[PBEsol + Landauer transport] N-decorated Σ17 [001](530) symmetric tilt GB of bcc-Mo, at interstitial sites, 1.15 atoms nm⁻² of solute (remark: the same calculation in r2SCAN missed its lab check on pure metals' clean boundaries; may not be converged): increase in resistance-area product over the clean boundary = 0.050 fΩ m², area-specific resistance = 0.861 fΩ m², mean electron reflectance = 51.6 %, area-normalised Landauer conductance, G/A = 0.5988 ×10¹⁵ S/m²
[r²SCAN + Landauer transport] Ta at the Σ9 symmetric tilt GB in fcc Cu with boundary plane (221) and tilt axis [1-10], substituted for Cu, areal solute concentration 5.21 atoms/nm² (remark: this method missed its lab check on pure metals' clean boundaries; the solute changed the boundary's structure; may not be converged): increase in resistance-area product over the clean boundary = 0.464 fΩ m², area-specific resistance = 0.714 fΩ m², mean electron reflectance = 44.9 %, area-normalised Landauer conductance, G/A = 0.6289 ×10¹⁵ S/m²
[r²SCAN + Landauer transport] C at the symmetric (10-11)[1-210] tilt GB in Ru (hcp), at interstitial sites, 1.52 atoms nm⁻² of solute (remark: this method missed its lab check on pure metals' clean boundaries; may not be converged): increase in resistance-area product over the clean boundary = 0.122 fΩ m², area-specific resistance = 0.407 fΩ m², mean electron reflectance = 39.8 %, area-normalised Landauer conductance, G/A = 0.9782 ×10¹⁵ S/m²